Si, Pt substitutional complexed with a Ga substitutional, charge 0, spin 1/2, about Cs symmetry, nucleus: Si with 4 Si at 2.35 to 2.36 Å, 5.88 Å from the atom with the most spin, mean of 2 alike
functional: PBEsol on HSE06 geometries
remark: the isotropic part lacks core polarization
²⁹Si Fermi contact term: -21.9 MHz
A_dip(²⁹Si) (A∥ = A_iso + 2A_dip): -3.68 MHz

the aqueous cleavage of the Ge-Ge bond of GeH2(GeH3)-GeH3 (a cluster model of germanium) by water, 1 further explicit water, in pure water, direct path with no adduct
functional: ωB97M-V/C-PCM//B3LYP-D4
remark: this method missed its lab check; a lower path may exist; ωB97M-V's barriers for Ge and SiGe are far above those from measured etch rates
Gibbs free energy of activation ΔG‡ at 25 °C for the greatest climb from the reactants or any previously reached minimum: 192.0 kJ/mol
log10 of the reaction rate per bond in 1/s from the Eyring equation for pure water at 25 °C: -20.8

Cl-terminated Ge(111) (one Cl per surface Ge atom), etch step (*Ge)3GeCl + F(g) → (*Ge)2GeClF + *Ge• (F• breaking the Ge-Ge back bond), 1.25 nm² surface cell
functional: r²SCAN+rVV10
remark: its k-points omit Γ, so the gap may be too wide
position of the slab's highest filled level prior to reaction, with the vacuum level set to zero: -6.28 eV
energy of the lowest unoccupied state of the initial slab, referenced to vacuum: -4.91 eV
vacuum-referenced energy of the slab's highest occupied state after reaction and desorption of any volatile product: -6.14 eV
vacuum-aligned lowest unoccupied level of the product slab, free of gaseous products: -5.91 eV

Si–N bond-breaking reaction between H3PO4 and Si(NH2)3-NH2 (silicon nitride in the cluster approximation) under aqueous conditions, etchant at 1 mol/L, no additional explicit waters, associative path other than the lowest found
functional: ωB97M-V/SMD//B3LYP-D4
remark: this method missed its lab check; ωB97M-V's Si-N barriers are far below those from measured etch rates
Gibbs free energy of activation ΔG‡ at 25 °C for the greatest climb from the reactants or any previously reached minimum: 33.2 kJ/mol